Ta(111) [Im-3m]/CaGa2As2(10-14) [R-3m] interface by r2SCAN+rVV10 => shortest film–substrate distance 2.57 Å, interfacial dipole shift 0.308 eV
Ga2O3(0001) [R-3c]/SnTe(111) [Fm-3m] by r2SCAN+rVV10 with HSE06 band edges => valence-band offset (Ga2O3 minus SnTe) -4.33 eV, conduction-band offset (Ga2O3 minus SnTe) 0.0532 eV